First-principles data

Ga2ZnS4 (space group P-42m, No. 111) by DFT-HSE06 => calculated lowest direct bandgap 3.17 eV
Ta2NdO6F (1 1 0) surface (space group Imma, No. 74) by r2SCAN+rVV10 (remark: about 0.5 eV more on a face of like energy; 4f levels left out) => EA (semi-local DFT) 3.91 eV, ionization potential (semilocal DFT) 7.61 eV
Al17La2 (space group R-3m, No. 166) by r2SCAN+rVV10 => magnetic moment 0.00 μB/atom
Ag7InP8O28 (space group C2, No. 5) by DFT-r2SCAN => rigidity modulus 32 GPa, Young's modulus 87 GPa
CaLiSb (space group Pnma, No. 62) by DFT-r2SCAN => magnetic moment 0.00 μB/atom
LaMg2Si2 (space group P4/mmm), (110) surface by DFT-r2SCAN => work function 3.70 eV
VUCsO6 (space group P2_1/c, No. 14) by DFT-HSE06 => calculated electronic band gap 3.90 eV
AlGaRaSe4 (space group P4/nbm, No. 125) by DFT-HSE06 => calculated lowest direct bandgap 3.21 eV, calculated band-gap energy (incl. SOC) 2.81 eV
As2OS2 (space group P4/nmm, No. 129) by r2SCAN+rVV10 => E_form -0.30 eV/atom
Al2Ag3Rb (1 1 0) surface (space group Cmcm, No. 63) by RPBE (remark: relaxed again to a volume 8% larger than its try's) => DFT-RPBE adsorption energy E_ads of O -1.827 eV, energy of adsorption of OOH (GGA-RPBE) 3.10 eV, RPBE adsorption energy difference ΔE_O − ΔE_OOH -4.93 eV
Al5Fe2Ti (1 1 4) surface (space group I4/mmm, No. 139) by DFT-r2SCAN => work function 4.50 eV
orthorhombic LuLaO3 by DFT-HSE06 => E_form -3.60 eV/atom